Computed values

rSCAN gives NbWS4 [Cm, monoclinic] a D(E) averaged from about 0.2 eV below to about 0.2 eV above E_F of 0.415 states/eV per atom.